Cr in solid solution in cubic HfN (hafnium(III) nitride) (No. 225) (rich limits set by the pure elements or spontaneous vacancies, ignoring other compounds) was studied in optB86b-vdW on r2SCAN geometries (remark: the same calculation in r2SCAN missed its lab check), where its equilibrium activation energy for diffusion by the Hf vacancy mechanism, relative to its most stable site (Hf-rich limit) equals 4.84 eV and its equilibrium activation energy Q for diffusion via Hf vacancies in the N-rich limit, measured from its lowest-energy site equals 3.18 eV. Mo in solid solution in hexagonal HfB2 (hafnium diboride) (No. 191) (rich limits set by the pure elements or spontaneous vacancies, ignoring other compounds) was studied in DFT (r2SCAN) (remark: this method missed its lab check; may not be converged with the cell's size; this route is in doubt), where its equilibrium activation energy for diffusion by the Hf vacancy mechanism, relative to its most stable site (Hf-rich limit) equals 10.66 eV and its equilibrium activation energy Q for diffusion via Hf vacancies in the B-rich limit, measured from its lowest-energy site equals 7.45 eV.